Crystal  Symmetry  Case  Method  Remark  Maximum stable charge state, q_max [e]  Lowest stable charge state [e]
Aurivillius-phase strontium bismuth tantalate  Cmc2_1  Si incorporated on the Sr sublattice (Si_Sr)  HSE06  a further charge may be stable  2  0.00
galena (lead sulfide)  -  As incorporated on the Pb sublattice (As_Pb)  DD-RSH-CAM  this method missed its lab check  1  0.00